DFT results

crystal, system, theory, ionization potential [eV]
ZrSSe, "isolated sheet, at the lattice parameters of SnSSe", RPBE, 5.9
HfSe2, sheet, GGA-PBE, 5.6